Within r²SCAN+rVV10, C₁₃H₁₆N₂O₄ (No. 2) is found to have a volume of 8.7 Å³ per atom.